## (110) Ir$_{4}$Zn$_{5}$ surface (space group I4/mmm), film 22.5 angstroms in thickness
DFT (PBEsol) results
density of states within about 0.2 eV of the Fermi level: 0.725 states/eV per atom

## (101) Zr$_{4}$ZnSb surface (space group P4/mcc), film 4.3 angstroms in thickness
r2SCAN meta-GGA results
density of states within about 0.2 eV of the Fermi level: 1.079 states/eV per atom